crystal & space group & method & mean density of states in a window of roughly ±0.4 eV centred on EF [states/eV per atom] \\
\hline
cubic SrCu7O12 & #204 & AM05 & 0.588 \\
tetragonal MgAu4P2 & #136 & GGA-PBEsol & 0.197 \\